Computed values

Q: What does PET-OMAD-S+D3(BJ) (machine-learned potential) give for Ag1 Al1 N4 Si2 [I-4]?
A: The volume per atom is 10.3 Å^3/atom.

Task: estimate the GGA-PBEsol result for the Ti-Ta-Nb-Co compound TiTaNb2Co8 [R3m] (-3% (0001) biaxial strain).
Answer: electronic density of states near the Fermi level (within about 0.4 eV) 1.389 states/eV per atom, strain energy 37.89 meV/atom and ⟨σ∥⟩ (tension positive) -17.19 GPa